Simulation summary

## SiIN(C(CH3)(NCH3))(CH3)* on CoSi2(110) (Co/Si termination)
rev-vdW-DF2 results
remark: this method missed its lab check
formation energy with gas-phase CH4, NH3, SiH4, HI and H2 molecules as reference: 1.46 eV

## CHCHCHCHC adsorbed on Al/Cu-terminated θ-CuAl2(101)
optB88-vdW//rev-vdW-DF2 results
remark: the same calculation in rev-vdW-DF2 missed its lab check
formation energy with CH4(g) and H2(g) as reference states: 6.23 eV

## C on Si's site near the interface of nitrided SiO2 on the polar faces of 4H-SiC, 1.1 Å into the 4H-SiC from interface 2, the C face, (000-1), of 4H-SiC against nitrided SiO2, at a site bonded to 2 C + 2 N, Fermi level at the VBM of 4H-SiC, against graphite and Si
DFT (r2SCAN) results
remark: one site in one model; includes a wider rearrangement of the stack; its rebonding leaves an atom further out short of a bond; not checked against measurements
formation energy of the defect with charge q = +1: 4.38 eV

## interstitial H near the interface of SiO2 on Si0.75Ge0.25(110) strained to Si, 0.3 Å into the Si0.75Ge0.25 from interface 1, bonded to 2 Si at charge +1, bonded to 1 Si at charge -1, Fermi level at the VBM of Si0.75Ge0.25, against H2 molecules
HISS results
remark: one site in one model; its rebonding leaves an atom further out short of a bond; not checked against measurements
formation energy of the defect with charge q = 0: 1.59 eV

## CH3CHI adsorbed on (0001)-oriented Ru precovered with ethylbenzene at 1.3 × 10¹⁴ molecules/cm², 1.59 nm² cell, PhEt: ethylbenzene
rev-vdW-DF2 results
remark: this method missed its lab check on clean surfaces; an adsorbed state may be short-lived
ΔE_f (vs. CH4(g), HI(g), H2(g)): 1.96 eV

## CH3C(O)2CHC(CH2)O* on Ir(100)
r²SCAN+rVV10//rev-vdW-DF2 results
remark: the same calculation in rev-vdW-DF2 missed its lab check
ΔE_f (vs. CH4(g), H2O(g), H2(g)): 4.42 eV

## interstitial O near the interface of amorphous HfO2 on monolayer WSe2, 0.2 Å into the monolayer WSe2 from interface 1, bonded to 1 Hf + 1 Se at charge 0, bonded to 3 Hf at charge -2, Fermi level at the VBM of monolayer WSe2, against O2 molecules
HISS results
remark: one site in one model; the defect moves or rebonds away from this site; its depth differs with its charge; not checked against measurements
formation energy of the defect with charge q = -2: -0.73 eV

## Al at the Ga site near the interface of pseudomorphic Al0.25Ga0.75N on a GaN(0001) substrate, 1.0 Å into the GaN from interface 1, the Ga face, (0001), of GaN against Al0.25Ga0.75N, at a site bonded to 4 N, Fermi level at the VBM of GaN, against fcc Al and α-Ga
DFT (r2SCAN) results
remark: one site in one model; not checked against measurements
formation energy of the defect with charge q = 0: -1.92 eV

## MoI adsorbed on tetragonal MoSi2(110) with mixed Mo/Si termination
optB88-vdW//rev-vdW-DF2 results
remark: the same calculation in rev-vdW-DF2 missed its lab check
formation energy relative to Mo(s), HI(g) and H2(g): -0.56 eV

## atomic H adsorbed on Al/Ni-terminated NiAl(110) precovered with 8.5 H per nm², 1.64 nm² cell
optB88-vdW//rev-vdW-DF2 results
remark: the same calculation in rev-vdW-DF2 missed its lab check on clean surfaces
energy of formation from H2(g): -0.04 eV

## O vacancy defect near the interface of an amorphous SiO2 film with a β-Ga2O3(010) substrate, 5.3 Å into the β-Ga2O3 from interface 1, at a site bonded to 3 Ga, Fermi level at the VBM of β-Ga2O3, against O2 molecules
DFT (r2SCAN) results
remark: one site in one model; not checked against measurements
formation energy of the defect with charge q = +2: 0.83 eV
formation energy of the defect with charge q = +1: 3.08 eV
formation energy of the defect with charge q = 0: 4.79 eV

## missing N atom near the interface of a HfO2 film on GaN(0001), 1.5 Å into the GaN from interface 1, the Ga face, (0001), of GaN against HfO2, at a site bonded to 4 Ga, Fermi level at the VBM of GaN, against N2 molecules
hybrid DFT (HSE06) results
remark: one site in one model; not converged with the cell's size; not checked against measurements
formation energy of the defect with charge q = -2: 10.36 eV
formation energy of the defect with charge q = -3: 14.11 eV

## SiClOCH3 adsorbed on the Si-terminated HfSi(210) surface (b < c < a)
optB88-vdW//rev-vdW-DF2 results
remark: the same calculation in rev-vdW-DF2 missed its lab check
formation energy with gas-phase CH4, H2O, SiH4, HCl and H2 molecules as reference: -1.82 eV

## SiHCl adsorbed on the Si-precovered (13.7 nm⁻²), Co/Si-terminated (100) surface of CoSi, slab cell with a surface area of 1.17 nm²
r²SCAN+rVV10//rev-vdW-DF2 results
remark: the same calculation in rev-vdW-DF2 missed its lab check on clean surfaces; the slab's lower magnetic state isn't used
ΔE_f (vs. SiH4(g), HCl(g), H2(g)): -1.32 eV
adsorption energy relative to that on the clean surface (positive = destabilized): 0.66 eV

## Ni(Me-amd) adsorbed on Ni/Si-terminated NiSi(010) (axes b < a < c), Me-amd: N,N'-dimethylacetamidinate
optB88-vdW//rev-vdW-DF2 results
remark: the same calculation in rev-vdW-DF2 missed its lab check
formation energy w.r.t. Ni(s) + CH4(g) + NH3(g) + H2(g): 1.95 eV

## atomic oxygen adsorbed on rhodium (111) with oxygen preadsorbed at 9.9 atoms/nm², slab cell with a surface area of 1.01 nm²
rev-vdW-DF2 results
remark: this method missed its lab check on clean surfaces; the layer rearranges into a higher form than its reference, and a lower one may exist; the search may have missed a lower arrangement of the layer
formation energy with H2O(g) and H2(g) as reference states: 1.39 eV
adsorption energy relative to that on the clean surface (positive = destabilized): 1.18 eV